First-principles data

## Sr4Zn2AlSi5 in P-6m2
r²SCAN+D4 results
density of states within about 0.4 eV of the Fermi level: 0.354 states/eV per atom

## Ga₉Sr₅ in C2/m, neutral Sr-site vacancy (18-fold site), cell size N_atoms = 42
hybrid DFT (HSE06) results
density of states within about 0.4 eV of the Fermi level: 0.322 states/eV per atom

## Ni₅Pt₃ in Cmmm, Pd atom occupying a Pt lattice site (next to 8 Ni and 4 Pt), site fraction 1/12
DFT (r2SCAN) results
density of states within about 0.4 eV of the Fermi level: 1.097 states/eV per atom
spin polarisation near the Fermi level: -67.41 %
net spin moment of the cell: 22.05 μB
largest spin moment on one atom: 0.940 μB

## Al₃PtLa₂ in R3̄m
SCAN results
density of states within about 0.4 eV of the Fermi level: 0.539 states/eV per atom

## RhRuZr₄ in P4/mmm, neutral Zr-on-Rh antisite defect, cell size N_atoms = 24
DFT (PBEsol) results
density of states within about 0.4 eV of the Fermi level: 0.973 states/eV per atom

## IrLaSbO₆ in P312
hybrid DFT (HSE06) results
density of states within about 0.4 eV of the Fermi level: 0.031 states/eV per atom
spin polarisation near the Fermi level: -85.53 %
largest spin moment on one atom: 0.618 μB

## CsCl-type RhIn in Pm-3m, Bi substituting for In, 1 in 16
hybrid DFT (HSE06) results
density of states within about 0.4 eV of the Fermi level: 0.492 states/eV per atom

## In5GaAs2Sb4 in Pm, neutral As-on-Sb antisite (site 1 of 4), 24-atom cell
DFT (r2SCAN) results
density of states within about 0.4 eV of the Fermi level: 0.457 states/eV per atom

## MoTiW₂Te₈ in P1, neutral Te-on-W antisite defect, cell size N_atoms = 24
r²SCAN+rVV10 results
density of states within about 0.4 eV of the Fermi level: 0.561 states/eV per atom

## VNb₄N₅ in P6̄m2, H atom occupying a N lattice site (site 2 of 3), site fraction 1/20
hybrid DFT (HSE06) results
density of states within about 0.4 eV of the Fermi level: 0.164 states/eV per atom

## In₉LaCa₂ in P4/mmm, Zn atom occupying an In lattice site (site 4 of 4), site fraction 1/18
r²SCAN+SOC results
density of states within about 0.4 eV of the Fermi level: 0.460 states/eV per atom

## CoRu in R3̄m, Ag atom occupying a Ru lattice site (next to 6 Co and 6 Ru), 25% Ag doping
r²SCAN+rVV10 results
density of states within about 0.4 eV of the Fermi level: 0.967 states/eV per atom
spin polarisation near the Fermi level: -29.10 %
net spin moment of the cell: 9.077 μB
largest spin moment on one atom: 2.057 μB

## GeSiCSn in Cm
optPBE-vdW results
density of states within about 0.4 eV of the Fermi level: 0.051 states/eV per atom

## InZnRhSr in R3m, Au atom occupying a Rh lattice site, site fraction 1/8
hybrid DFT (HSE06) results
density of states within about 0.4 eV of the Fermi level: 0.462 states/eV per atom

## HfZr4Se7Te3 in P3m1
SCAN+rVV10 results
remark: doubtful: the average over energy may be far from the value at the Fermi level itself, and can even change the other way
density of states within about 0.4 eV of the Fermi level: 0.210 states/eV per atom

## Sr2PdCu4Sb3 in P-4m2, neutral Sr interstitial, 30-atom cell
DFT (r2SCAN) results
density of states within about 0.4 eV of the Fermi level: 0.276 states/eV per atom

## Fe₆Nb₇ mu phase
r²SCAN+rVV10 results
density of states within about 0.4 eV of the Fermi level: 0.900 states/eV per atom
spin polarisation near the Fermi level: 3.81 %
largest spin moment on one atom: 2.477 μB

## Nb₈CN₃ in P3̄m1, Cl atom occupying a N lattice site (site 2 of 2), site fraction 1/12
DFT (r2SCAN) results
density of states within about 0.4 eV of the Fermi level: 0.451 states/eV per atom

## Ir₃Y₅ in P6₃/mcm, Ta atom occupying an Y lattice site (14-fold site), site fraction 1/20
BEEF-vdW results
density of states within about 0.4 eV of the Fermi level: 0.763 states/eV per atom

## CaB₂NbO₆ in R3̄, neutral B interstitial, cell size N_atoms = 40
DFT (PBEsol) results
density of states within about 0.4 eV of the Fermi level: 0.375 states/eV per atom

## AlCo₆Ti in P4/mmm, neutral Co-site vacancy (next to 2 Al, 8 Co and 2 Ti), cell size N_atoms = 32
optPBE-vdW results
density of states within about 0.4 eV of the Fermi level: 1.301 states/eV per atom
spin polarisation near the Fermi level: -55.47 %
net spin moment of the cell: 23.55 μB
largest spin moment on one atom: 1.343 μB

## GaPd₂Mn in P4/mmm, neutral Pd-on-Ga antisite defect, cell size N_atoms = 32
hybrid DFT (HSE06) results
density of states within about 0.4 eV of the Fermi level: 0.254 states/eV per atom
spin polarisation near the Fermi level: -11.30 %
net spin moment of the cell: 38.08 μB
largest spin moment on one atom: 4.440 μB

## Al₂CuO₄ in Fd3̄m
DFT (r2SCAN) results
density of states within about 0.4 eV of the Fermi level: 0.426 states/eV per atom
spin polarisation near the Fermi level: -97.01 %
largest spin moment on one atom: 0.672 μB

## Ga₂AuMg₂ in C2/m, Cu atom occupying an Au lattice site, site fraction 1/6
hybrid DFT (HSE06) results
density of states within about 0.4 eV of the Fermi level: 0.262 states/eV per atom